First-principles data

* Rh growth on the Rh(111) surface by thermal ALD with Rh(EtCp)(cod)/H2O cycles, doses: 10 Pa for 2 s then 100 Pa for 10 s, with 5 s purges, cod: 1,5-cyclooctadiene: a mean-field microkinetic model on r²SCAN+rVV10//rev-vdW-DF2 (worse than guessing on published processes) (remark: this model missed its lab check; the model has no sink for the precursor's carbon, so any that stays limits growth; no sign that the precursor is stable; the slab's lower magnetic state isn't used) atomic layer deposition window, upper temperature (scanned 50–400 °C) 400 °C